Simulation summary

## HfZrO4 [P21], (001) surface, 5.3 Å film
DFT-PBE results
surface formation energy: 1.97 J/m²

## (11-20) Ba2S6ScTa surface [R-3], film thickness 14.1 Å
DFT-PBEsol results
remark: doubtful: it includes the strain energy of another functional's geometry
surface formation energy: 0.49 J/m²

## (11-20) Co3Si5Zn surface [P3m1], film thickness 3.8 Å
DFT-PBE results
surface formation energy: 1.50 J/m²

## (0 0 1) cubic niobium monocarbide surface, film thickness 13.4 Å
DFT (LDA) results
remark: doubtful: it includes the strain energy of another functional's geometry
surface formation energy: 1.80 J/m²
measured: NbC (Fm-3m): mean surface energy = 2.35 J/m²

## (0001) 4H-silver surface [P6_3/mmc], film thickness 11.8 Å
DFT-PBE results
surface formation energy: 0.84 J/m²
measured: Ag (Fm-3m): mean surface energy = 1.14 J/m²

## (1 1 0) CsCl-type AgLi surface [Pm-3m], film thickness 11.2 Å
DFT-PBE results
surface formation energy: 0.60 J/m²

## NbP [I41md], (110) surface, 5.9 Å film
DFT-PBE results
surface formation energy: 2.15 J/m²

## TiSi [Cmmm], (100) surface, 5.4 Å film
DFT (LDA) results
remark: doubtful: it includes the strain energy of another functional's geometry
surface formation energy: 1.97 J/m²